First-principles data

Task: estimate the r²SCAN molecular dynamics result for the recoil ejection of F from the surface of HF-modified monoclinic HfO2(-111) (0.8 HF/nm², starting from the bare surface) (kick along the outward normal to the F atom, which has 2 F-Hf bonds to the surface and lies 0.81 Å below the highest atom, 1.31 nm² cell at 0 K) (remark: not checked against measurements; the fragment may still share charge with the slab where its flight was stopped).
Answer: threshold energy for recoil ejection 8.39 eV and recoil threshold in units of the frozen-atom removal energy 1.12

Q: What does r²SCAN molecular dynamics give for the recoil ejection of O from the surface of bare anatase TiO2(101) (kick along the outward normal to the O atom, which has 2 O-Ti bonds to the surface and is outermost, 1.16 nm² cell at 0 K) (remark: not checked against measurements)?
A: The threshold energy for recoil ejection is 9.69 eV and the recoil threshold in units of the frozen-atom removal energy is 1.14.